Li2PbSnTe3 (R-3m) by DFT-HSE06 -> theoretical band gap 0.92 eV